Simulation summary

With r2SCAN, we obtain for a Pd dopant on a Cu site in stannite-type Cu2CdSnSe4 (with 10% palladium) a lattice constant a of 5.858 Å, a lattice constant c of 11.52 Å, a mean distance from the doped site to its 4 nearest neighbours of 2.503 Å and a change in volume per atom of 0.606 %.

Calculations on a Pt dopant on a Pd site in tetragonal V7Pd in I4/mmm (1-in-4 replacement) with r2SCAN yield a lattice constant a of 4.223 Å, a lattice constant c of 11.97 Å, a mean distance from the doped site to its 8 nearest neighbours of 2.616 Å and a change in volume per atom of -0.053 %.

Calculations on MgPb5S2Se4 in P-1 with PBEsol yield a lattice constant a of 4.190 Å, a lattice constant b of 8.419 Å and a lattice constant c of 9.450 Å.

Calculations on cubic K2NaZnF6 in Fm-3m with r2SCAN yield a lattice constant a of 8.253 Å, a density of 3.315 g/cm³, a mean distance to the nearest neighbour of 2.155 Å and a shortest distance between two atoms of 1.931 Å.